Calculated properties

Q: What does DFT-PBEsol give for a (0001) surface slab of vanadium disilicide (about 11 Å thick, with Nb for the outermost V) (remark: doubtful)?
A: The workfunction is 3.82 eV.

Task: estimate the DFT-PBE result for the (11-20) facet of Co1 Ni1 Pd1 (P3m1) (5.3 Å film).
Answer: workfunction 4.52 eV

Q: What does vdW-DF-cx give for the (110) facet of Al2 Co1 Cu1 (P4/mmm) (6.1 Å film)?
A: The workfunction is 4.83 eV.

Task: estimate the DFT-PBEsol result for the (010) surface of Zr2Ti2VN5 (Imm2) (4.4 Å film).
Answer: workfunction 2.70 eV

Q: What does optB88-vdW give for the (001) facet of Ag1 Ca1 Zn1 (C2/m) (10.6 Å film)?
A: The workfunction is 2.32 eV.

Task: estimate the DFT-PBEsol result for the (001) surface of MgPb (Pmma) (10.7 Å film).
Answer: workfunction 3.80 eV

Task: estimate the DFT-PBEsol result for the (101) facet of Ca3 Cl2 Cu2 O4 (I4/mmm) (7.6 Å film).
Answer: workfunction 5.26 eV

Q: What does DFT-PBEsol give for the (100) facet of Co2 Sn2 Th1 (P4/nmm) (4.4 Å film)?
A: The workfunction is 3.92 eV.

Task: estimate the DFT-PBEsol result for the (010) facet of Hf1 Si1 Ta1 (Pnma) (5.4 Å film).
Answer: workfunction 3.85 eV

Q: What does RPBE give for the (11-20) facet of C2 Ta1 Y1 (R-3m) (8.1 Å film)?
A: The workfunction is 3.22 eV.

Task: estimate the DFT-r2SCAN result for the (11-20) facet of ordered Zr0.5Ti0.5N (P-6m2) (9.2 Å film).
Answer: workfunction 3.68 eV

Task: estimate the DFT-PBE result for the (11-20) surface of TiWN (P3m1) (7.5 Å film).
Answer: workfunction 3.62 eV